Calculations on magnesium metagermanate ilmenite (+1% uniaxial strain along [0001]) with r2SCAN yield a hole conductivity effective mass (directional harmonic mean) of 1.761 m0, an energy relative to the unstrained structure of 0.737 meV per atom and a uniaxial tensile stress (negative in compression) of 2.804 GPa.

With SevenNet-l3i5 (machine-learned potential), we obtain for CoOs4Hf5 (P4/mmm, tetragonal) (-3% biaxial strain in the (001) plane) an energy relative to the unstrained structure of 18.37 meV per atom and an average in-plane stress (σxx + σyy)/2 (tensile > 0) of -6.027 GPa.

With r2SCAN, we obtain for Ni6CoSb (P4/mmm, tetragonal) (+1% biaxial strain in the (110) plane) a magnetic moment of 0.6 μ_B/atom.

Calculations on HgMg4S2Te3 (Cm, monoclinic) (on the lattice of Cd4HgS2Te3) with r2SCAN yield a computed Eg^dir of 1.552 eV.

With PBEsol, we obtain for WZr4C4 (I4/m, tetragonal) a D(E) averaged from about 0.2 eV below to about 0.2 eV above EF of 0.404 states/eV per atom, a Voigt–Reuss–Hill shear modulus of 147.2 GPa, an E_Hill of 360.5 GPa, an elastic stiffness constant C11 of 460.7 GPa, an elastic stiffness constant C12 of 109.1 GPa and an elastic stiffness constant C13 of 97.97 GPa.

With SevenNet-0 (machine-learned potential), we obtain for Bi2ThLi2 (P-3m1, trigonal) (at 2 GPa) a volume of 28 Å³/atom.

With SevenNet-l3i5 (machine-learned potential), we obtain for ZnMgCa2N (P4/mmm, tetragonal) an elastic stiffness constant C44 of 33.98 GPa, an isotropic Poisson ratio (VRH) of 0.252, an isotropic aggregate VP of 5.763 km/s, a vt (polycrystal) of 3.318 km/s and a Debye temperature from elastic constants of 402.2 K.

With HISS, we obtain for Ga3PtY4 (Imm2, orthorhombic) a computed band gap of 0.0 eV.

Calculations on HfOCl2 (R3m, rhombohedral) (at 0.5 GPa) with r2SCAN yield a computed Eg^dir of 3.450 eV.

With r2SCAN, we obtain for aluminium selenide (Pna21, orthorhombic) a median photon energy hν for optical transitions of 5.677 eV.

With LDA, we obtain for In2HfF8 (C2/m, monoclinic) (remark: doubtful) an average electron effective mass of 0.91 m0.

Calculations on SnVS2Se2 (P-3m1, trigonal) with rev-vdW-DF2+SOC yield a magnetic moment of 0.2 μ_B/atom.